Calculated properties

CuSi$_2$Zr (#129), copper-site lithium, substitution level 1/8 / PBEsol / DOS near E$_F$ (about ±0.4 eV): 0.372 states/eV per atom